DFT results

With PBE+D3, we obtain for a (112̄0)-oriented rhombohedral GaAlPSb surface (R3m, #160) (6.2 Å film) an electron affinity χ of 4.9 eV.
Calculations on a (110)-oriented tetragonal V₂CrFe surface (P4/mmm, #123) (4.0 Å film) with DFT (PBE) (remark: doubtful) yield a DOS near E_F (about ±0.2 eV) of 1.482 states/eV per atom.
Calculations on a (110) slab of InSb (indium antimonide) (about 12 Å thick, with As for the outermost Sb) with DFT (PBEsol) yield an electron affinity χ of 4.2 eV.
Calculations on S_Mo⁰ in hexagonal TaMoS₄ (P6̄m2, #187) (24-atom cell) with optB88-vdW yield a DOS near E_F (about ±0.4 eV) of 0.460 states/eV per atom.